Simulation summary

According to HISS, C3H5AuFN (P21/m, No. 11) has a theoretical band gap Eg of 4.97 eV.